First-principles data

ωB97X-D3(BJ) predicts that gaseous TiCpCl3⁺ (doublet, cation of: trichloro(cyclopentadienyl)titanium) has a ZPE correction of 2.398 eV.
ωB97X-D3(BJ) gives gaseous VO(OiPr)3⁺ (doublet, cation of: triisopropoxooxovanadium) a ZPE correction of 8.151 eV.
ωB97X-D3(BJ) predicts that gaseous FeCl2 (name: iron dichloride) has a ZPE correction of 0.064 eV.
ωB97X-D3(BJ) predicts that gaseous Fe(PF3)2 (name: bis(trifluorophosphine)iron) has a ZPE correction of 0.569 eV.
ωB97X-D3(BJ) gives gaseous TeO2F⁻ (singlet, anion of: fluorodioxotellurium) a ZPE correction of 0.189 eV.
ωB97X-D3(BJ) gives gaseous CoClBr (name: bromochlorocobalt) a ZPE correction of 0.055 eV.
ωB97X-D3(BJ) gives gaseous La(SiH3)Cl2 (name: dichloro(silyl)lanthanum) a ZPE correction of 0.678 eV, a lowest harmonic frequency of 31 cm^-1 and a highest vibrational frequency in the harmonic approximation of 2178 cm^-1.
ωB97X-D3(BJ) predicts that gaseous TeOF4⁺ (doublet, cation of: tetrafluorooxotellurium) has a ZPE correction of 0.335 eV, a lowest harmonic frequency of 92 cm^-1 and a highest vibrational frequency in the harmonic approximation of 800 cm^-1.
ωB97X-D3(BJ) predicts that gaseous InH(OEt)⁻ (singlet, anion of: ethoxohydridoindium) has a ZPE correction of 1.987 eV.
ωB97X-D3(BJ) predicts that gaseous ReMe⁺ (sextet, cation of: methylrhenium) has a ZPE correction of 0.948 eV, a lowest harmonic frequency of 574 cm^-1 and a highest vibrational frequency in the harmonic approximation of 3130 cm^-1.
ωB97X-D3(BJ) gives gaseous Hf(CH2tBu)Cl3⁺ (doublet, rearranged, cation of: trichloro(neopentyl)hafnium) a ZPE correction of 4.132 eV.
ωB97X-D3(BJ) predicts that gaseous GeMe2Cl⁺ (singlet, cation of: chlorodimethylgermanium) has a ZPE correction of 2.033 eV.
ωB97X-D3(BJ) predicts that gaseous SiCl2(NH2)2⁻ (doublet, anion of: diaminodichlorosilane) (remark: the ion is at best metastable) has a ZPE correction of 1.512 eV.
ωB97X-D3(BJ) gives gaseous ZnEt(NMe2) (name: (dimethylamido)(ethyl)zinc) a ZPE correction of 3.989 eV.
ωB97X-D3(BJ) predicts that gaseous AlMe3(AsH3)⁺ (doublet, cation of: (arsine)trimethylaluminium) has a ZPE correction of 3.545 eV.
ωB97X-D3(BJ) predicts that gaseous ScCl2(NEtMe)⁺ (doublet, rearranged, cation of: dichloro(ethylmethylamido)scandium) has a ZPE correction of 3.035 eV.